First-principles data

We ran HSE06 hybrid DFT on InAl2Ga2BP6 (Cm) and found that its formation energy referenced to the Cm phases of InGa4BP6 and InAl4BP6 is -0.615 meV/atom.
When AlBGa3InP6 (Cm, #8) is calculated with GFN1-xTB (tight binding), the formation energy referenced to the Cm phases of InGa4BP6 and InAl4BP6 is -24.28 meV/atom.